{"compound": "α-cristobalite SiO2(101) with 4.9 single silanols per nm²", "system": "O atom (in a molecule with no bond to the surface; bonded to H and P; donating an H bond to O; one of 2 alike) of intact adsorbed BuPO3H2, coverage 0.61 per nm²", "method": "r2SCAN ΔSCF on r2SCAN+rVV10 geometries", "remark": "not checked against measurements", "core-level O 1s binding-energy shift (relative to O bonded to H and P in gaseous BuPO3H2) [eV]": -0.82, "initial-state part of the O 1s shift (relative to O bonded to H and P in gaseous BuPO3H2) [eV]": 0.13, "final-state (screening) part of the O 1s shift (relative to O bonded to H and P in gaseous BuPO3H2) [eV]": -0.95}
{"compound": "amorphous InGaZnO₄ quenched at 3 K/ps", "system": "O atom (neighbours Ga at 1.81 Å (which has 4 O), Ga at 1.85 Å (4 O), Zn at 1.95 Å (4 O)), defect-free, quenched sample 4", "method": "r2SCAN ΔSCF", "remark": "not checked against measurements; a learned potential made the glass", "O 1s core-level shift (CLS) from the mean O binding energy in the pristine film [eV]": -0.11}